Simulation summary

crystal	symmetry	system	functional	density of states within about 0.2 eV of the Fermi level [states/eV per atom]
Au₄Cu₅Zn	-	(100) slab, film thickness ~13 Å, plane indexed on the ordered lattice, Ag replacing the outermost Au atoms	WC	0.281
Ti₄CuGa₅	P4/m	(110) surface, 13.1 Å thick film	r²SCAN+D3(BJ)-ATM	0.674